First-principles data

compound  space group  system  theory  result
CuAgZnSiSTe3  P1  +1.6% biaxial strain in the (001) plane  HSE06  maximum distance from Ag to its first-shell neighbors 2.783 angstrom; strain perpendicular to the (001) plane -1.918 %
BaAg2SnS2Se2  C2  -1% biaxial strain in the (001) plane  HSE06  maximum distance from Ag to its first-shell neighbors 3.191 angstrom; strain perpendicular to the (001) plane 0.818 %
Ag2GaBSSe3  P1  -1% biaxial strain in the (001) plane  r²SCAN  maximum distance from Ag to its first-shell neighbors 2.748 angstrom; strain perpendicular to the (001) plane 1.485 %
Au4AgSn3  Pmm2  +2% uniaxial strain along [001]  r²SCAN  maximum distance from Ag to its first-shell neighbors 2.838 angstrom; average transverse strain -0.877 %
Ba2Cu3AgO4  C2/m  -1% uniaxial strain along [010]  r²SCAN  maximum distance from Ag to its first-shell neighbors 2.098 angstrom; average transverse strain 0.262 %
Au6LiAg  Cmmm  -1.5% uniaxial strain along [010]  r²SCAN  maximum distance from Ag to its first-shell neighbors 2.896 angstrom; average transverse strain 0.686 %
Cs2AgAuTiS4  C222  at 0.5 GPa  r²SCAN  maximum distance from Ag to its first-shell neighbors 2.556 angstrom; relative volume change -1.696 %
AgSn2Te3  Immm  +2% uniaxial strain along [010]  r²SCAN  maximum distance from Ag to its first-shell neighbors 3.140 angstrom; average transverse strain -0.381 %
Ag2CdGeTe2Se2  C2  +1.5% biaxial strain in the (100) plane  r²SCAN  maximum distance from Ag to its first-shell neighbors 2.785 angstrom; strain perpendicular to the (100) plane -2.118 %
Au3Ag2  C2/m  at 8 GPa  r²SCAN  maximum distance from Ag to its first-shell neighbors 2.869 angstrom; relative volume change -5.094 %
Ag4AuSn  C2  -1.2% uniaxial strain along [001]  r²SCAN  maximum distance from Ag to its first-shell neighbors 3.005 angstrom; average transverse strain 0.459 %
CsAgAsCl6  C2  +0.5% uniaxial strain along [001]  r²SCAN  maximum distance from Ag to its first-shell neighbors 2.497 angstrom
Ag3As11  Cm  -2% biaxial strain in the (001) plane  HSE06  maximum distance from Ag to its first-shell neighbors 2.715 angstrom
AuAg2  C2/m  -0.75% biaxial strain in the (001) plane  r²SCAN  maximum distance from Ag to its first-shell neighbors 2.929 angstrom; strain perpendicular to the (001) plane 0.962 %
Ag2Al2STeSe2  C2  +0.5% biaxial strain in the (001) plane  r²SCAN  maximum distance from Ag to its first-shell neighbors 2.787 angstrom; strain perpendicular to the (001) plane -0.608 %
MgAg2Al2  C2/m  at 1.5 GPa  r²SCAN  maximum distance from Ag to its first-shell neighbors 3.020 angstrom; relative volume change -1.776 %